First-principles data

At the LAK on r²SCAN geometries level, an O atom (bonded to 2 In and 1 Ga; 2.96 Å from the defect) at an O vacancy (charge 0; the missing O was bonded to 2 In, 1 Ga and 1 Zn; nearest metals Zn at 1.7 Å, Ga at 1.7 Å, In at 2.6 Å, In at 3.0 Å and In at 3.7 Å) in amorphous In-Ga-Zn oxide (In:Ga:Zn = 3:2:1) (remark: such values missed their lab check; a learned potential made the glass) shows a ¹⁷O quadrupolar coupling constant C_Q of 4.44 MHz.

At the HSE06 on r²SCAN geometries level, an O atom (bonded to 1 In, 1 Ga and 2 Zn; 2.98 Å from the defect) at interstitial H (charge -1; as H on metal; nearest metals Ga at 1.6 Å, Zn at 2.1 Å, Zn at 3.0 Å, In at 3.2 Å and Zn at 3.3 Å) in amorphous In-Ga-Zn oxide (In:Ga:Zn = 1:1:2) (remark: such values missed their lab check; a learned potential made the glass; usually not the lowest form at this charge; includes a lasting rearrangement of the glass) shows a ¹⁷O quadrupolar coupling constant C_Q of 2.53 MHz.

At the LAK on r²SCAN geometries level, an O atom (bonded to 2 In and 1 Zn; 3.36 Å from the defect) at an O vacancy holding one H (charge +1; as H on metal; the missing O was bonded to 2 In and 1 Ga; nearest metals Ga at 1.7 Å, In at 2.1 Å, Zn at 3.3 Å, In at 3.4 Å and In at 3.6 Å) in low-density amorphous structure of InGaZnO4 at 4.75 grams per cubic centimetre (remark: such values missed their lab check; a learned potential made the glass; includes a lasting rearrangement of the glass) shows a ¹⁷O quadrupolar coupling constant C_Q of -4.33 MHz.

According to HSE06 on r²SCAN geometries, an O atom (bonded to 1 In and 3 Zn; 3.50 Å from the defect) at an O vacancy holding two H (charge 0; as two H on metals; the missing O was bonded to 3 In; nearest metals In at 2.0 Å, In at 2.3 Å, In at 2.8 Å, Zn at 3.5 Å and Zn at 3.6 Å) in indium zinc oxide (amorphous, 1 In per 5 Zn) (remark: such values missed their lab check; a learned potential made the glass) has a ¹⁷O quadrupolar coupling constant C_Q of 2.70 MHz.

According to LAK on r²SCAN geometries, an O atom (bonded to 2 In and 1 Zn at 1.89 to 2.14 Å) in indium zinc oxide (amorphous, 1 In per 1 Zn) (pristine structure from quench run 2) (remark: such values missed their lab check; a learned potential made the glass) has a ¹⁷O quadrupolar coupling constant C_Q of 6.04 MHz.

At the LAK on r²SCAN geometries level, an O atom (bonded to 2 Ga and 1 Zn; 2.61 Å from the defect) at an O vacancy holding one H (charge -1; as H on metal; the missing O was bonded to 2 In and 1 Ga; nearest metals Ga at 1.7 Å, In at 2.1 Å, Zn at 2.7 Å, In at 3.4 Å and Zn at 3.5 Å) in amorphous InGaZnO_x (In/Ga/Zn molar ratio 4/2/3) (remark: such values missed their lab check; a learned potential made the glass; it may ionize in a larger cell; metals trap two of the electrons, and in HSE06 such forms are almost never as stable as charge +1; includes a lasting rearrangement of the glass) shows a ¹⁷O quadrupolar coupling constant C_Q of 3.60 MHz.

According to LAK on r²SCAN geometries, an O atom (bonded to 3 In and 1 Zn at 2.11 to 2.18 Å) in indium zinc oxide (amorphous, 1 In per 2 Zn) (pristine structure from quench run 1) (remark: such values missed their lab check; a learned potential made the glass; the sign means little, as η is near 1) has a ¹⁷O quadrupolar coupling constant C_Q of 1.94 MHz.

At the LAK on r²SCAN geometries level, an O atom (bonded to 3 In and 1 Ga at 1.87 to 2.36 Å) in amorphous InGaZnO_x (In/Ga/Zn molar ratio 2/1/1) (pristine structure from quench run 7) (remark: such values missed their lab check; a learned potential made the glass) shows a ¹⁷O quadrupolar coupling constant C_Q of 3.59 MHz.

According to r2SCAN meta-GGA, an O atom (bonded to 2 Ga and 1 Zn; 2.65 Å from the defect) at an O vacancy (charge 0; the missing O was bonded to 1 In and 1 Ga; nearest metals Ga at 1.6 Å, In at 1.7 Å, Ga at 2.8 Å, Zn at 3.0 Å and Ga at 3.7 Å) in amorphous InGaZnO_x (In/Ga/Zn molar ratio 1/4/1) (remark: such values missed their lab check; a learned potential made the glass) has a ¹⁷O quadrupolar coupling constant C_Q of 4.93 MHz and a quadrupolar asymmetry parameter ηQ of 0.52.

According to r2SCAN meta-GGA, an O atom (neighbours In at 2.03 Å (which has 6 O), In at 2.04 Å (6 O), In at 2.05 Å (6 O); 3.25 Å from the defect) at interstitial H (charge -1; as H on metal; nearest metals In at 1.8 Å, In at 2.1 Å, Ga at 2.9 Å, In at 3.6 Å and In at 3.7 Å) in amorphous InGaZnO_x (In/Ga/Zn molar ratio 10/1/1) (remark: such values missed their lab check; a learned potential made the glass; usually not the lowest form at this charge) has a ¹⁷O quadrupolar coupling constant C_Q of 3.76 MHz and a quadrupolar asymmetry parameter ηQ of 0.76.

At the HSE06 on r²SCAN geometries level, an O atom (bonded to 1 In, 1 Ga and 2 Zn at 1.91 to 2.34 Å) in amorphous InGaZnO_x (In/Ga/Zn molar ratio 2/2/1) (pristine structure from quench run 5) (remark: such values missed their lab check; a learned potential made the glass) shows a ¹⁷O quadrupolar coupling constant C_Q of -1.99 MHz.

At the r2SCAN meta-GGA level, an O atom (bonded to 2 In and 2 Zn; 2.73 Å from the defect) at an O vacancy holding one H (charge +1; as H on metal; the missing O was bonded to 4 In; nearest metals In at 2.0 Å, In at 2.3 Å, In at 2.4 Å, In at 2.4 Å and In at 3.4 Å) in amorphous In-Ga-Zn oxide (In:Ga:Zn = 3:1:2) (remark: such values missed their lab check; a learned potential made the glass; the structure isn't a minimum in HSE06; includes a lasting rearrangement of the glass) shows a ¹⁷O quadrupolar coupling constant C_Q of -1.60 MHz and a quadrupolar asymmetry parameter ηQ of 0.63.